Calculated properties

hydroxylated α-Al2O3(1-102) (4.1 terminal OH/nm², 4.1 bridging OH/nm²), Cl atom (bonded to Al of the surface; accepting 2 H bonds from O) of reacted SiMe3Cl (split into C3H9Si (on O) and Cl (on Al)), surface concentration Γ = 0.82 nm⁻² / r2SCAN+rVV10 (remark: other products may be lower) / bond length Cl-Al (to the surface) 2.31 Å / shortest hydrogen-bond length from H to its acceptor (accepted from O) 1.86 Å / height above the adsorbate-free surface's top heavy atom 0.7 Å